First-principles data

- InGaP2 (space group P3m1), bands: hse06, direction: fastest, kelvin: 300, field: 20, length: 50: ensemble Monte Carlo (on r2SCAN's valleys corrected by HSE06) mean velocity of electrons over their first 50 nm at 20 kV/cm 1.80 10⁷ cm/s, electron mobility along the field by Monte Carlo 3300 cm²/(V s)
- YNbOTe2 (space group R-3m, #166): HSE06+D3 volume 20.7 Å³ per atom
- Mo4ReSi3 (space group I4/mcm), (001) surface: r2SCAN meta-GGA surface energy 2.38 J/m²
- intermetallic CuBe2Al4 (space group Cmcm, #63): r2SCAN meta-GGA highest vibration at Γ, without the longitudinal shift 518 cm⁻¹, lowest optical vibration -50 cm⁻¹
- LiSr6Al6SbO18 (space group R-3, #148): r2SCAN meta-GGA net moment 0.00 μB per atom
- Rb3KBa4Ti4Nb4O24 (space group R3m): DFT (PBEsol) energy of formation -2.88 eV per atom
- Ba3LaZr2Ti2N8 (space group Cm, #8): r2SCAN+rVV10, for the best-conducting or the mean polarisation energy of the lowest plasmon for the best-conducting or the mean polarisation 0.98 eV
- yttrium indium tin nitride (Y4In3SnN4) (space group P4/nmm, #129), (001) surface plane: r2SCAN meta-GGA surface energy 0.20 J/m²
- actinium niobium oxide (Ac2Nb2O7) (space group Fd-3m, #227): r2SCAN meta-GGA density 7.76 g/cm³, energy above competing phases 125 meV/atom, cohesive energy 6.80 eV/atom, states at Fermi level 0.27 per eV per atom
- full-Heusler Fe2TiGe (space group Fm-3m), temperature: 300: HSE06 hybrid DFT lattice thermal conductivity in its best direction at 300 K by the Boltzmann equation in HSE06 49.31 W/(m K), mean lattice thermal conductivity with one isotope of each element at 300 K by the Boltzmann equation in HSE06 65.32 W/(m K), share of the heat-carrying phonons' scattering that is by four-phonon collisions at 300 K by the Boltzmann equation in HSE06 7.5 %, free path beyond which half of the heat is carried at 300 K by the Boltzmann equation in HSE06 52.1 nm, lattice thermal conductivity along a at 300 K by the Boltzmann equation in HSE06 49.31 W/(m K), lattice thermal conductivity along b at 300 K by the Boltzmann equation in HSE06 49.31 W/(m K)
- AgGaSi2As2P2(021) slab (space group C2, #5): r2SCAN meta-GGA (remark: may be polar) surface energy 0.71 J/m²
- In2SbTe4 (space group R-3m): isotropic Eliashberg theory in PBEsol superconducting temperature by isotropic Eliashberg theory 0.5 K
- In2SeS2 (space group P-3m1, #164): HSE06 hybrid DFT limited density-of-states mass of the electrons in HSE06 0.60 mₑ
- sodium tin chloride (NaSnCl3) (space group R3c, #161): r2SCAN meta-GGA least principal strain coefficient in a field along the polar axis 14.0 pC/N, largest coupling of a shear thickness vibration 28.8 %, largest transverse coefficient e31,f of a clamped film 0.32 C/m², largest harvesting figure e31,f²/ε 1.3 GPa
- Na2CuAsS4 (space group C2): r2SCAN meta-GGA net moment 0.00 μB per atom
- chromium tantalum oxide (CrTaO4) (space group P2/c, #13): r2SCAN meta-GGA density 7.71 g/cm³, energy above competing phases -20 meV/atom, cohesive energy 6.64 eV/atom